Q: What does PET-OMat-S (machine-learned potential) give for Ir₂CuAl (space group No. 123)?
A: The lowest Γ-point phonon frequency excluding acoustic modes (imaginary reported as negative) is 71.92 cm⁻¹.

Q: What does GGA-PBEsol give for FeNi₄Zn₃ (space group No. 123) ((001)-plane biaxial strain: +2%, cell clamped out of plane)?
A: The elastic strain energy is 8.965 meV/atom and the average of the two in-plane principal stresses (tension taken as positive) is 6.458 GPa.

Q: What does SevenNet-0 (machine-learned potential) give for La₂Hf₂O₅Se₂ (space group No. 139) (under biaxial strain of -1.5% in the (001) plane)?
A: The elastic strain energy is 3.964 meV/atom and the average of the two in-plane principal stresses (tension taken as positive) is -2.294 GPa.

Q: What does r²SCAN give for La₃Ni₂O₆ (space group No. 139) (P = 8 GPa)?
A: The volume strain εV is -4.753 %.

Task: estimate the r2SCAN+SOC result for V3Ru4Zn (space group R-3m).
Answer: cell volume per atom 13.3 Å³/atom

Task: estimate the PET-MAD-S 1.6 (machine-learned potential) result for SrAgBi (space group P-6m2).
Answer: polycrystalline shear modulus in the Voigt-Reuss-Hill approximation 22.13 GPa, Young's modulus (Voigt–Reuss–Hill average) 55.84 GPa, elastic stiffness constant C11 91.40 GPa, elastic stiffness constant C12 37.28 GPa, elastic stiffness constant C13 16.97 GPa and elastic stiffness constant C33 49.85 GPa

Q: What does SevenNet-0 (machine-learned potential) give for RbTl₃I₄ (space group No. 65) (remark: without LO-TO splitting)?
A: The highest-frequency Γ mode without LO–TO splitting is 70 cm⁻¹.

Q: What does HSE give for CaCd5Se6 (space group C2/m) (on the lattice of CaMg5Se6)?
A: The calculated energy band gap is 1.12 eV.

Task: estimate the PET-OMat-S (machine-learned potential) result for ordered Mg₀.₅Zn₀.₅S₀.₇₅Te₀.₂₅ (space group No. 160).
Answer: elastic stiffness constant C44 17.21 GPa, VRH Poisson's ratio 0.319, polycrystalline P-wave velocity 4.781 km s⁻¹, transverse elastic wave velocity in the polycrystal 2.463 km s⁻¹ and Debye temperature ΘD from the average sound velocity 284.8 K

Q: What does LAK give for CrIr3 (space group Pm-3m)?
A: The cell volume per atom is 14.2 Å³/atom.

Task: estimate the TPSS result for HfGeSi₂O₈ (space group No. 143) (under biaxial strain of +1.6% in the (0001) plane).
Answer: calculated energy band gap 4.68 eV

Task: estimate the TM result for Co₅Pt₆ (space group No. 71) (remark: doubtful: it includes the strain energy of another functional's geometry).
Answer: formation enthalpy 0.04 eV/atom

Task: estimate the GGA-PBEsol result for CoRu2Ni2 (space group I4mm).
Answer: DOS near EF (about ±0.2 eV) 1.468 states/eV per atom, electron spin polarization in an energy window around EF -7.77 % and highest spin moment of any atom 0.902 Bohr magnetons

Q: What does SevenNet-0 (machine-learned potential) give for ordered Ba₀.₅Sr₀.₅SeO₄ (space group No. 164)?
A: The cell volume per atom is 19.4 Å³/atom.

Q: What does r²SCAN give for Nb₃Mo₁₃ (space group No. 38)?
A: The formation enthalpy is -0.07 eV/atom.

Task: estimate the optB88-vdW result for S (space group No. 136) (P = 4 GPa) (remark: doubtful).
Answer: DOS near EF (about ±0.2 eV) 0.587 states/eV per atom and mean Fermi velocity ⟨vF⟩ 4.686 10⁵ m/s

Q: What does r²SCAN give for BaIrPtO6 (space group P312) (+1% biaxial strain in the (0001) plane, other dimensions held)?
A: The highest spin moment of any atom is 1.363 Bohr magnetons, the elastic strain energy is 2.301 meV/atom and the average of the two in-plane principal stresses (tension taken as positive) is 2.775 GPa.

Q: What does PET-OMat-S (machine-learned potential) give for Ag₈Al (space group No. 12)?
A: The lowest Γ-point phonon frequency excluding acoustic modes (imaginary reported as negative) is 73.34 cm⁻¹.

Task: estimate the MACE-MPA-0 (machine-learned potential) result for NaHg2GaO4 (space group I-42m).
Answer: formation enthalpy -1.15 eV/atom

Task: estimate the GGA-PBEsol result for NiTa₂F₁₂ (space group No. 2).
Answer: magnetic moment 0.13 μ_B/atom

Task: estimate the HSE result for ordered Ba₀.₅Sr₀.₅Al₂S₂Se₂ (space group No. 21).
Answer: lattice parameter a 6.083 Å, length of lattice vector b 11.02 Å, unit cell dimension c 11.08 Å, volumetric mass density 3.474 g cm⁻³ and average nearest-neighbor distance 2.436 Å

Task: estimate the GGA-PBEsol result for SrIr₃Ga₂ (space group No. 191) ([11̄00]–[112̄0] shear strain: +1.12%).
Answer: calculated energy band gap 0.00 eV

Q: What does GGA-PBEsol give for WCo₂ (space group No. 12)?
A: The mean bond length between the W site and its 12 nearest neighbours is 2.572 Å.

Q: What does HSE give for BeMnS₂ (space group No. 122)?
A: The electron effective mass is 0.79 m_0.

Q: What does r²SCAN give for B19 VPt (space group Pmma)?
A: The DOS near EF (about ±0.2 eV) is 0.968 states/eV per atom and the mean Fermi velocity ⟨vF⟩ is 3.252 10⁵ m/s.

Task: estimate the DFT-LDA result for Ca₂ZnO₃ (space group No. 164).
Answer: reciprocal of the direction-averaged inverse hole effective mass 0.881 m_0

Q: What does MACE-MPA-0+D3(BJ) (machine-learned potential) give for Cu2CaGeTe4 (space group I-4)?
A: The formation enthalpy is -0.27 eV/atom.

Task: estimate the GGA-PBEsol result for La₂AlO₂ (space group No. 139).
Answer: formation enthalpy -2.27 eV/atom

Q: What does r²SCAN give for Ca₂VO₄ (space group No. 55) (ferromagnetic configuration)?
A: The lattice parameter a is 5.672 Å, the length of lattice vector b is 9.242 Å, the unit cell dimension c is 3.196 Å, the volumetric mass density is 3.868 g cm⁻³ and the average nearest-neighbor distance is 2.045 Å.

Task: estimate the OFR2 result for WMnFeZn (space group No. 216).
Answer: magnetic moment 0.22 μ_B/atom

Task: estimate the PET-OMat-S (machine-learned potential) result for Ag₂MnSiSe₄ (space group No. 82).
Answer: elastic stiffness constant C44 19.69 GPa, maximum zone-centre vibrational frequency of the computational cell 388.9 cm⁻¹, VRH Poisson's ratio 0.363, polycrystalline P-wave velocity 3.741 km s⁻¹, transverse elastic wave velocity in the polycrystal 1.734 km s⁻¹ and Debye temperature ΘD from the average sound velocity 198.1 K

Task: estimate the PBE0 result for ScAgCu₂F₈ (space group No. 82) ((001)-plane biaxial strain: +3.6%, cell clamped out of plane).
Answer: highest spin moment of any atom 0.853 Bohr magnetons